Computed values

crystal & space group & case & functional & remark & result \\
\hline
YTlBr4 & Cmmm & +2.25% uniaxial strain along [001] & HSE06@PBE & - & calculated E_g (direct) 4.041 eV \\
ordered HgS0.4Se0.6 & I-4m2, No. 119 & - & r2SCAN & - & calculated band gap E_g 0.00 eV \\
Bi2RuFeO6 & R3 & -0.8% biaxial strain in the (0001) plane & MACE-MPA-0 (machine-learned potential) & - & energy relative to the unstrained structure 1.011 meV/atom; mean in-plane stress σ_∥ (positive = tensile) -1.617 GPa \\
GeC (germanium carbide) & P3m1, No. 156 & (0001) in-plane biaxial strain of -4.5%, no out-of-plane cell relaxation & PBEsol & - & average electron effective mass 0.65 m_e \\
Mg2Zn3O5 & Imm2 & - & rigid-ion Morse (force field) & without LO-TO splitting & highest Γ-point phonon frequency 670 cm⁻¹ \\
Ru2Ni & P-62m & - & TPSS & - & near-Fermi-level density of states (DOS, window half-width ≈ 0.2 eV) 1.163 states/eV per atom \\
cubic perovskite MoBaO3 & Pm-3m, No. 221 & - & PET-MAD-S 1.6 (machine-learned potential) & - & lowest optical phonon frequency at Γ (imaginary shown as negative) 144.9 cm⁻¹ \\
PdPt3Co2Si3 & Amm2, No. 38 & - & PBEsol & - & magnetization M 0.22 μ_B/atom \\